PET-MAD gives the Al1 Ga2 Tc1 (111) surface (P4$_{2}$/mnm) an adsorption energy of whole CH4 by a learned potential, which relaxed the structures of -0.35 eV.